{"formula": "amorphous gallium zinc oxide with an atomic Ga:Zn ratio of 1:1", "case": "Ga atom (with a share of the trapped electrons; neighbours O at 1.82, 1.92 and 1.96 Å; nearest metal Zn at 2.43 Å; 1.38 Å from the defect) at an O vacancy (charge 0; the missing O was bonded to 2 Ga and 1 Zn; nearest metals Ga at 1.4 Å, Zn at 1.8 Å, Ga at 2.1 Å, Ga at 3.3 Å and Zn at 3.3 Å)", "xc": "LAK ΔSCF on r2SCAN geometries", "remark": "not checked against measurements; a learned potential made the glass", "core-level Ga 2p binding-energy shift (relative to its element's mean in the defect-free film) [eV]": -0.42}